First-principles data

| Formula | Case | Functional | Remark | Log10 of the rate of crossing the barrier in s⁻¹ (from the gas at 1 Torr, per free site, 800 °C) | Log10 of the rate of crossing the barrier in s⁻¹ (from the gas at 1 Torr, per free site, 1000 °C) |
|---|---|---|---|---|---|
| H-covered Si(110) surface, apart from the reacting sites | reaction GeCl4(g) → GeCl3* + Cl* (dissociative adsorption) at two top atoms that surface each other across a trough (bare Si and bare Si), 1.25 nm² cell | transition-state theory on rev-vdW-DF2//r2SCAN+rVV10 | r2SCAN+rVV10 missed its lab check on barriers | 4.2 | 4.0 |